When the Σ41 (443)[1-10] symmetric tilt grain boundary in bcc Mo is calculated with DFT-r2SCAN (remark: not checked against measurements), the separation energy is 4.38 J/m2. We ran RPBE on the bcc W Σ3[1-10](44-5)/(-2-27) ATGB (remark: not checked against measurements) and found that its separation energy is 5.85 J/m2. We ran DFT-PBEsol on the Σ19 (532)[-111] symmetric tilt grain boundary in fcc Cu (remark: not checked against measurements) and found that its separation energy is 2.90 J/m2. We ran DFT-r2SCAN on 6.9 F atoms per nm² between two hcp Ru(10-10) crystals (listed from the bottom up, close-packed rows parallel) (remark: this method missed its lab check; an idealized interface; a lower structure may exist) and found that its W_sep,min is 3.14 J/m2. We ran DFT-r2SCAN on the Σ65 (810)[001] symmetric tilt grain boundary in diamond-cubic Si (remark: not checked against measurements) and found that its separation energy is 2.54 J/m2.